Calculated properties

At the HSE06@PBE level, InMgN$_3$Si (space group #9) shows a calculated E$_{gap}$ of 3.26 eV.

According to PBEsol, In2AlGaAsSb3 (space group Pmm2) (1 + 1 superlattice) has a calculated E$_{gap}$ of 0.00 eV.

At the PBE0@PBE level, a 2D sheet of Bi$_2$Se$_2$Te (2L, parallel orientation, Se eclipsing Se) shows a calculated E$_{gap}$ of 1.99 eV.

At the HSE03 level, a sheet of SbNbC2 (two layers, turned 180°, Sb over Nb) shows a calculated E$_{gap}$ of 0.00 eV.

According to HSE06@PBE, Al$_3$As$_4$Ga$_3$P$_2$ (space group #115) ((1,1) superlattice) has a calculated E$_{gap}$ of 1.87 eV.

According to PBE, ordered Ga$_{0.5}$Al$_{0.5}$As (space group #160) has a calculated E$_{gap}$ of 0.75 eV.

According to PBE+U, O$_4$TaV (space group #119) has a calculated E$_{gap}$ of 0.76 eV.

According to r²SCAN, a sheet of NbSe2 (two layers, parallel, Se over Se) has a calculated E$_{gap}$ of 0.00 eV.

According to PBE0, CdMgS$_4$Zn$_2$ (space group #111) has a calculated E$_{gap}$ of 3.78 eV.

According to r²SCAN, GaIrRe$_6$ (space group #123) ((1,1) superlattice) has a calculated E$_{gap}$ of 0.00 eV.

At the r²SCAN level, Al$_2$C$_2$Cr$_2$MoNb (space group #156) ((1,1) superlattice) shows a calculated E$_{gap}$ of 0.00 eV.

At the HSE06@PBE level, Be4IBr6Cl (space group Pm) (2 + 2 superlattice) shows a calculated E$_{gap}$ of 6.01 eV.

At the HSE06@PBE level, SnSi2GeO8 (space group P-4m2) (2 + 2 superlattice) shows a calculated E$_{gap}$ of 5.20 eV.

According to PBEsol, LaO$_3$Y (space group #164) ((2,2) superlattice) has a calculated E$_{gap}$ of 3.61 eV.

At the r²SCAN level, a 2D sheet of Cl$_2$Pb (2L, parallel, top-layer Cl over bottom-layer Pb) shows a calculated E$_{gap}$ of 3.48 eV.

According to LDA, a 2D sheet of CrIP (2L, parallel, top-layer P over bottom-layer Cr) has a calculated E$_{gap}$ of 0.00 eV.

According to PBE, AlGa$_2$InP$_4$ (space group #16) ((3,3) superlattice) has a calculated E$_{gap}$ of 1.33 eV.

According to PBE+D3(BJ), a 2D sheet of InTe (180°-twisted bilayer, Te-on-Te stacking) has a calculated E$_{gap}$ of 1.23 eV.

At the HSE03 level, CCrHfN (space group #156) (remark: not the ground state) shows a calculated E$_{gap}$ of 0.00 eV.

At the LDA level, Hf2Zn (space group I4/mmm) shows a calculated E$_{gap}$ of 0.00 eV.

At the PBE level, KLaTi2O6 (space group Pmm2) shows a calculated E$_{gap}$ of 1.91 eV.

At the HSE06@PBE level, a 2D sheet of ordered InSe$_{0.5}$S$_{0.5}$ (2L, parallel, top-layer Se over bottom-layer S) shows a calculated E$_{gap}$ of 2.02 eV.

According to SCAN, YScAlInN4 (space group Cm) (1 + 1 superlattice) has a calculated E$_{gap}$ of 1.85 eV.

At the HSE06 level, a sheet of BiSbSe2Te (two layers, turned 180°, Se over Se) shows a calculated E$_{gap}$ of 1.16 eV.

According to LAK, CsLuS$_2$ (space group #166) has a calculated E$_{gap}$ of 2.66 eV.

At the PBE level, CdMgS$_3$TeZn$_2$ (space group #25) ((3,3) superlattice) shows a calculated E$_{gap}$ of 0.53 eV.

According to PBEsol, N$_6$Nb$_5$Ta (space group #189) has a calculated E$_{gap}$ of 0.00 eV.

At the HSE06@PBE level, HfO$_4$Sn (space group #14) shows a calculated E$_{gap}$ of 4.40 eV.

At the PBEsol level, AsGaInP (space group #25) ((1,1) superlattice) shows a calculated E$_{gap}$ of 0.35 eV.

According to PW91, Cu$_2$Li$_2$S$_4$Ti (space group #8) ((2,2) superlattice) has a calculated E$_{gap}$ of 1.52 eV.

According to PW91, CGeNbSn (space group #156) has a calculated E$_{gap}$ of 0.00 eV.

At the LDA+SOC level, CNNbTa (space group #150) ((1,1) superlattice) shows a calculated E$_{gap}$ of 0.00 eV.